Calculated properties

According to PBE+D3(BJ), a freestanding sheet of GeSnS2Se2 (remark: doubtful: the gap is so narrow that the bands may be inverted) has an average electron effective mass of 0.33 m0.